Simulation summary

GaCu2ScO4 in P-3m1, (0001) in-plane biaxial strain of +3% | GW (G0W0@PBE) | theoretical E_g^dir 2.225 eV
SnCdO2 in P4mm | HSE06 | theoretical E_g^dir 1.802 eV